Computed values

La₂FeSnO₆(11-20) in R-3, 5.8 Å film | PBEsol (remark: not the ground state) | ionization potential (IP) 4.46 eV
Sr₂BeP₂(100) in Cmc2₁, 7.9 Å film | HSEsol+SOC | ionization potential (IP) 4.24 eV
In₅PAsSb₃(010) in Imm2, 4.5 Å film | PBEsol | ionization potential (IP) 4.78 eV
LaTaO₄(101) in I4₁/a, 9.7 Å film | vdW-DF-C09 | ionization potential (IP) 5.20 eV
AuI in C2/m, free-standing 2D crystal, 4 layers | HSE06+D3(BJ) | ionization potential (IP) 5.40 eV
CdHfF₆(001) in Fm-3m, 12.6 Å film | HSE06 | ionization potential (IP) 11.13 eV
RhAsS(110) in P2₁3, 4.1 Å film | r2SCAN+D3(BJ)-ATM | ionization potential (IP) 5.29 eV
CsLiCdO2 in P-1, (010) surface, 5.6 Å film | r2SCAN+D4 | ionization potential (IP) 3.75 eV
Li2AcBS4 in I-42m, (100) surface, 9.5 Å film | PBEsol | ionization potential (IP) 5.98 eV
LiNbO3-type MgSnO₃(11-20), 10.5 Å film | TASK | ionization potential (IP) 6.93 eV
In₄AlP₂Sb₃(100) in C2, 19.5 Å film | r2SCAN | ionization potential (IP) 4.52 eV
RhSnTe(110) in P2₁/c, 8.8 Å film | r2SCAN+rVV10 | ionization potential (IP) 4.88 eV